Calculated properties

r2SCAN shifted to the HSE06 gap gives rhombohedral scandium aluminum chromium sulfide ScAlCr2S6 (space group R3, rhombohedral) a theoretical absorption onset relative to the band gap of 0.45 eV, a photon energy at which the direct absorption coefficient reaches 10 μm⁻¹ of 2.29 eV, a direct-transition absorption coefficient α(589 nm) of 4.7 per μm and a photovoltaic efficiency limit of a 0.5 μm film from direct optical transitions of 16.7 %.
r2SCAN+U shifted to the HSE06 gap predicts that triclinic MgCrSF5 (space group P-1, triclinic) has a theoretical absorption onset relative to the band gap of 1.00 eV, a photon energy at which the direct absorption coefficient reaches 10 μm⁻¹ of 3.29 eV, a direct-transition absorption coefficient α(589 nm) of 0.00 per μm and a photovoltaic efficiency limit of a 0.5 μm film from direct optical transitions of 4.5 %.